Computed values

AuAg₁₅In₄ in P4/mmm by r2SCAN+D4+SOC → density of states N(E) averaged over approximately EF ± 0.4 eV 0.291 states/eV per atom
Cu₂MnZrS₄ in Fmm2, zinc atom occupying a copper lattice site (ZnCu), substitution level 1/8 by PBEsol (remark: doubtful) → total spin magnetic moment of the cell 0.001 μB, largest on-site spin moment 3.827 μB
ScTe in P6₃/mmc, selenium atom occupying a tellurium lattice site (SeTe) (site 2 of 2), substitution level 1/16 by PET-MAD-S 1.6 (machine-learned potential) → substitution energy -0.7 eV
CaLaBi₆ in P4/mmm by HSE12 → density of states N(E) averaged over approximately EF ± 0.4 eV 0.463 states/eV per atom
Sn in P6₃/mmc, (0001) face, 22.7 Å film with H-terminated surfaces by r2SCAN → density of states N(E) averaged over approximately EF ± 0.2 eV 0.019 states/eV per atom
Ca₃PbGe₂O₈ in C2 by HSE06 → E_f -2.3 eV/atom
ordered PbSe₀.₅Te₀.₅ in I4₁/amd by PET-OMat-S (machine-learned potential) → V/N 33 Å^3/atom
VMnFeCo in F4̄3m, (110) face, film 4.0 angstroms in thickness by r2SCAN (remark: doubtful) → magnetic moment 1.3 Bohr magnetons per atom